CsRbLiRhBr6 [P3m1, trigonal], +1.5% biaxial strain in the (11-20) plane
functional: PET-OMAD-S (machine-learned potential)
total energy per atom referenced to zero strain: 0.971 meV per atom
direction-averaged in-plane stress σip (positive for tension): 0.326 GPa